First-principles data

V_O near the interface of orthorhombic Hf₀.₅Zr₀.₅O₂ with its (100) face on amorphous SiO₂, 1.8 Å into the orthorhombic Hf0.5Zr0.5O2 from interface 1, total charge 0, reaction: the O vacancy + H2 → 2 H on its cations; HISS (remark: one path at one site in one model; an end point may not be fully relaxed; more than one step, with one saddle converged; not checked against measurements); ETS − E(site⁰) − E(H₂, gas) 0.66 eV
ordinary bond between two Si atoms near the boundary between SiO₂ and Si₀.₅Ge₀.₅(001) epitaxially strained to Si, 1.6 Å into the Si0.5Ge0.5 from interface 1, total charge 0, reaction: Si-Si + H2 → Si-H + H-Si; HISS (remark: one path at one site in one model; not checked against measurements); ETS − E(site⁰) − E(H₂, gas) 2.68 eV; formation energy of the final state from the neutral site and gas-phase H₂ 0.77 eV
near-interface oxygen vacancy in a-SiO₂/a-InGaZnO₄, structural model 2, 2.1 Å into the amorphous InGaZnO4 from interface 2, total charge 0, reaction: the O vacancy + H2 → 2 H on its cations; r2SCAN+rVV10 (remark: one path at one site in one model; the H2 is bound to the site; a lower spin state wasn't relaxed; not checked against measurements); ETS − E(site⁰) − E(H₂, gas) 1.03 eV
an O vacancy near the interface of monoclinic HfO2(001) on amorphous SiO2, 2.5 Å into the monoclinic HfO2 from interface 1, total charge 0, reaction: among the atoms of the O vacancy + H2, a step that breaks Hf-H and forms Hf-H and Hf-H; RPBE (remark: one path at one site in one model; a more direct path may be much lower; a doubtful saddle; no saddle lies above both ends; not checked against measurements); ETS − E(site⁰) − E(H₂, gas) 0.54 eV
a regular Al-O bond near the interface of amorphous Al2O3 on β-Ga2O3(-201), 1.7 Å into the amorphous Al2O3 from interface 1, total charge 0, reaction: among the atoms of Al-O + H2, a step that breaks Al-O and forms Al-H; r2SCAN meta-GGA (remark: one path at one site in one model; a more direct path may be much lower; an end point may not be fully relaxed; not checked against measurements); ETS − E(site⁰) − E(H₂, gas) 2.56 eV
V_O defect in the interface region of a-Al₂O₃ on a-InGaZnO₄, 2.4 Å into the amorphous InGaZnO4 from interface 1, total charge 0, reaction: the O vacancy + H2 → 2 H on its cations; r2SCAN+rVV10 (remark: one path at one site in one model; the H2 is bound to the site; may include a change elsewhere in the stack; not checked against measurements); ETS − E(site⁰) − E(H₂, gas) 0.94 eV; formation energy of the final state from the neutral site and gas-phase H₂ -0.58 eV
intact Ga–O bond near the amorphous HfO₂/amorphous InGaZnO₄ interface, 1.4 Å into the amorphous InGaZnO4 from interface 2, total charge 0, reaction: among the atoms of Ga-O + H2, a step that breaks Ga-O and H-H and forms Ga-O, In-H, Zn-O and O-H; r2SCAN meta-GGA (remark: one path at one site in one model; a more direct path may be much lower; not checked against measurements); ETS − E(site⁰) − E(H₂, gas) 2.33 eV
intact Hf–O bond near the amorphous HfO₂/amorphous In₃GaZn₂O₈ interface, 1.7 Å into the amorphous HfO2 from interface 1, total charge 0, reaction: among the atoms of Hf-O + H2, a step that breaks Zn-O and H-H and forms In-H, Zn-O and O-H; HISS (remark: one path at one site in one model; a more direct path may be much lower; not checked against measurements); ETS − E(site⁰) − E(H₂, gas) 0.70 eV
regular Al-O bond near the interface of Al2O3 on GaN(0001), 1.6 Å into the amorphous Al2O3 from interface 1, the Ga face, (0001), of GaN against Al2O3, total charge 0, reaction: among the atoms of Al-O + H2, a step that breaks Ga-O, O-Al and H-H and forms Ga-H and O-H; HISS (remark: one path at one site in one model; a more direct path may be much lower; not checked against measurements); ETS − E(site⁰) − E(H₂, gas) 1.77 eV
a regular Si-O bond near the interface of HfO2/SiO2 on Si0.75Ge0.25(001) strained to Si, 0.5 Å into the amorphous SiO2 from interface 1, the upper (001) face of Si0.75Ge0.25 against SiO2, total charge 0, reaction: Si-O + H2 → Si-H + H-O; r2SCAN meta-GGA (remark: one path at one site in one model; may include a change elsewhere in the stack; not checked against measurements); ETS − E(site⁰) − E(H₂, gas) 2.03 eV; formation energy of the final state from the neutral site and gas-phase H₂ 1.13 eV
an O vacancy near the interface of Si4O5N2 on Si(001), 0.8 Å into the amorphous Si4O5N2 from interface 1, total charge 0, reaction: among the atoms of Si-Si + H2, a step that breaks H-H and forms Si-H and Si-H; HISS (remark: one path at one site in one model; a more direct path may be much lower; not checked against measurements); ETS − E(site⁰) − E(H₂, gas) 1.12 eV
intact In–O bond near the amorphous HfO₂/amorphous In₂O₃ interface, 0.5 Å into the amorphous In2O3 from interface 1, total charge 0, reaction: among the atoms of In-O + H2, a step that breaks In-O, In-O, In-O, In-O, In-O, In-O and H-H and forms In-O, In-O, In-O, In-H, In-H, In-O, In-O, In-O and O-H; HSE06 hybrid DFT (remark: one path at one site in one model; a more direct path may be much lower; may include a change elsewhere in the stack; not checked against measurements); ETS − E(site⁰) − E(H₂, gas) 2.01 eV
a regular Si-O bond near the interface of SiO2 on Si(001), 0.7 Å into the amorphous SiO2 from interface 1, total charge 0, reaction: among the atoms of Si-O + H2, a step that breaks H-H and forms Si-H and O-H; RPBE (remark: one path at one site in one model; a more direct path may be much lower; not checked against measurements); ETS − E(site⁰) − E(H₂, gas) 2.74 eV
regular Si-O bond near the interface of SiO2 on the polar faces of GaN, 1.3 Å into the amorphous SiO2 from interface 1, the Ga face, (0001), of GaN against SiO2, total charge 0, reaction: among the atoms of Si-O + H2, a step that breaks Ga-O and H-H and forms Ga-H and O-H; HSE06 hybrid DFT (remark: one path at one site in one model; a more direct path may be much lower; not checked against measurements); ETS − E(site⁰) − E(H₂, gas) 2.63 eV
intact Al–O bond near the amorphous Al₂O₃/amorphous InGaZn₄O₇ interface, 2.9 Å into the amorphous Al2O3 from interface 1, total charge 0, reaction: Al-O + H2 → Al-H + H-O; HISS (remark: one path at one site in one model; not checked against measurements); ETS − E(site⁰) − E(H₂, gas) 1.34 eV; formation energy of the final state from the neutral site and gas-phase H₂ 1.16 eV
V_O defect in the interface region of a-HfO₂ on a-Al₂O₃, 0.9 Å into the amorphous HfO2 from interface 1, total charge 0, reaction: among the atoms of the O vacancy + H2, a step that breaks Hf-H, Hf-H and Al-H and forms Hf-H, Hf-H and Al-H; r2SCAN meta-GGA (remark: one path at one site in one model; a more direct path may be much lower; not checked against measurements); ETS − E(site⁰) − E(H₂, gas) 0.91 eV
V_O defect in the interface region of a-Al₂O₃ on a-InGa₃Zn₂O₈, 0.7 Å into the amorphous Al2O3 from interface 1, total charge 0, reaction: the O vacancy + H2 → 2 H on its cations; HISS (remark: one path at one site in one model; not checked against measurements); ETS − E(site⁰) − E(H₂, gas) 1.40 eV; formation energy of the final state from the neutral site and gas-phase H₂ -0.97 eV
a regular As-As bond near the interface of Al2O3 on As-terminated In0.5Ga0.5As(001), 1.2 Å into the In0.5Ga0.5As from interface 1, the upper As-terminated (001) face of In0.5Ga0.5As against Al2O3, total charge 0, reaction: among the atoms of As-As + H2, a step that breaks As-As and H-H and forms As-H and As-H; HSE06 hybrid DFT (remark: one path at one site in one model; a more direct path may be much lower; not checked against measurements); ETS − E(site⁰) − E(H₂, gas) 1.29 eV
regular Si-Ge bond near the interface of SiO2 on Ge(001), 0.2 Å into the amorphous SiO2 from interface 2, total charge 0, reaction: Si-Ge + H2 → Si-H + H-Ge; RPBE (remark: one path at one site in one model; not checked against measurements); ETS − E(site⁰) − E(H₂, gas) 2.38 eV; formation energy of the final state from the neutral site and gas-phase H₂ 1.33 eV
an O vacancy near the interface of amorphous HfO2 on amorphous InGaZn4O7, 2.9 Å into the amorphous InGaZn4O7 from interface 2, total charge 0, reaction: the O vacancy + H2 → 2 H on its cations; HISS (remark: one path at one site in one model; not checked against measurements); ETS − E(site⁰) − E(H₂, gas) 1.15 eV; formation energy of the final state from the neutral site and gas-phase H₂ -0.60 eV
regular Si-Si bond near the interface of SiO2 on relaxed Si0.25Ge0.75(001), 0.7 Å into the Si0.25Ge0.75 from interface 2, total charge 0, reaction: Si-Si + H2 → Si-H + H-Si; HISS (remark: one path at one site in one model; a route with other bond changes is lower; not checked against measurements); ETS − E(site⁰) − E(H₂, gas) 3.24 eV
O vacancy near the interface of amorphous Al₂O₃ on the (001) surface of bixbyite In₂O₃, 4.7 Å into the bixbyite In2O3 from interface 1, total charge 0, reaction: the O vacancy + H2 → 2 H on its cations; r2SCAN meta-GGA (remark: one path at one site in one model; an end point may not be fully relaxed; not checked against measurements); ETS − E(site⁰) − E(H₂, gas) 1.76 eV; formation energy of the final state from the neutral site and gas-phase H₂ 0.42 eV
regular Si-N bond near the interface of nitrided SiO2 on the polar faces of 4H-SiC, 0.3 Å into the amorphous SiO2 from interface 1, the Si face, (0001), of 4H-SiC against nitrided SiO2, total charge 0, reaction: Si-N + H2 → Si-H + H-N; r2SCAN meta-GGA (remark: one path at one site in one model; more than one step, with one saddle converged; not checked against measurements); ETS − E(site⁰) − E(H₂, gas) 2.47 eV
an O vacancy near the interface of SiO2 on Si0.75Ge0.25(001) strained to Si, 2.0 Å into the amorphous SiO2 from interface 1, total charge 0, reaction: Si-Si + H2 → Si-H + H-Si; HISS (remark: one path at one site in one model; may include a change elsewhere in the stack; not checked against measurements); ETS − E(site⁰) − E(H₂, gas) 2.15 eV; formation energy of the final state from the neutral site and gas-phase H₂ -0.64 eV